Computed values

We ran DD-PBE0 on HSE06 geometries on the vacancy–phosphorus complex (V_{Si}–P_{Si}) in zinc-blende SiGe (an ordered alloy, charge 0, spin 1/2, about C1 symmetry, nucleus: Ge with 3 Si at 2.42 to 2.50 Å, 3.64 Å from the atom with the most spin) (remark: the ground state is unsure; the isotropic part lacks core polarization) and found that its ⁷³Ge isotropic HF parameter a is -29.1 MHz and its uniaxial part (A∥ − A_iso)/2 of the Ge-73 hyperfine tensor is -2.13 MHz.

We ran DD-PBE0 on HSE06 geometries on N on O's site next to a vacancy of O in rutile GeO2 in P42/mnm (charge +2, spin 1/2, about C2v symmetry, nucleus: Ge with 4 O at 1.76 to 1.88 Å and 1 N at 1.86 Å, 1.86 Å from the atom with the most spin, mean of 2 alike) (remark: the isotropic part lacks core polarization) and found that its ⁷³Ge isotropic HF parameter a is 22.3 MHz and its uniaxial part (A∥ − A_iso)/2 of the Ge-73 hyperfine tensor is 0.49 MHz.

We ran DD-PBE0 on HSE06 geometries on the oxygen–vacancy complex (O_{i}–V_{Ge}) in diamond-cubic germanium in Fd-3m (at the measured lattice, charge -1, spin 1/2, about Cs symmetry, nucleus: Ge with 4 Ge at 2.45 to 2.49 Å, 4.3 Å from the atom with the most spin) (remark: probably depends on the cell's size; sensitive to the k-mesh; the isotropic part lacks core polarization) and found that its ⁷³Ge isotropic HF parameter a is -14.4 MHz and its uniaxial part (A∥ − A_iso)/2 of the Ge-73 hyperfine tensor is -1.60 MHz.